Computed values

Compound & Space group & System & Theory & Remark & Result \\
\hline
Nd$_{11}$Ni$_4$In$_9$ & Cmmm & (1 1 0) surface plane & DFT (r2SCAN) & on (110), next to In and Nd & ΔE‡_diss(N$_2$*, r²SCAN) 2.00 eV; r2SCAN transition-state energy for N$_2$ dissociation -1.070 eV; r2SCAN energy of N$_2$ fragments coadsorbed on neighboring sites -4.17 eV \\
Y$_4$RhSe$_3$ & Cmmm & (0 1 0) surface plane & DFT (r2SCAN) & on the Y2RhSe side of (010), next to Rh and Y & ΔE‡_diss(N$_2$*, r²SCAN) 0.60 eV; r2SCAN transition-state energy for N$_2$ dissociation -0.49 eV; r2SCAN energy of N$_2$ fragments coadsorbed on neighboring sites -1.29 eV \\
La2Ni2Se & Cmmm & (010) surface & DFT (r2SCAN) & on (010), next to La, Ni and Se & ΔE‡_diss(N$_2$*, r²SCAN) 2.43 eV; r2SCAN N$_2$(g) dissociative chemisorption barrier 1.52 eV; r2SCAN energy of N$_2$ fragments coadsorbed on neighboring sites 1.06 eV; r2SCAN transition-state energy for N$_2$ dissociation 1.520 eV \\
Mo2Mn6Si2B3 & Pmmn & (001) surface & DFT (r2SCAN) & on the Mn side of (001), next to Mn and Mo & ΔE‡_diss(N$_2$*, r²SCAN) 0.65 eV; r2SCAN energy of N$_2$ fragments coadsorbed on neighboring sites -2.71 eV \\
Li$_{24}$CuZn$_7$P$_4$ & P3m1 & (0001) surface plane & DFT (r2SCAN) & on the first side of (0001), next to Li & ΔE‡_diss(N$_2$*, r²SCAN) 1.09 eV \\
Tm$_2$Ru$_2$Sn & P4/mbm & (2 0 1) surface plane & DFT (r2SCAN) & on (201), next to Ru, Sn and Tm & ΔE‡_diss(N$_2$*, r²SCAN) 1.81 eV; r2SCAN N$_2$(g) dissociative chemisorption barrier 0.36 eV; r2SCAN energy of N$_2$ fragments coadsorbed on neighboring sites -0.07 eV; r2SCAN transition-state energy for N$_2$ dissociation 0.36 eV \\
SrLa$_2$Ge$_2$Si & Cmcm & (0 1 0) surface plane & DFT (r2SCAN) & on (010), next to La and Si & ΔE‡_diss(N$_2$*, r²SCAN) 0.45 eV; r2SCAN transition-state energy for N$_2$ dissociation -0.70 eV; r2SCAN energy of N$_2$ fragments coadsorbed on neighboring sites -2.73 eV \\
LaCoGa & Pnma & (101) surface & DFT (r2SCAN) & on (101), next to Co, Ga and La & ΔE‡_diss(N$_2$*, r²SCAN) 1.09 eV; r2SCAN transition-state energy for N$_2$ dissociation -0.28 eV; r2SCAN energy of N$_2$ fragments coadsorbed on neighboring sites -2.45 eV \\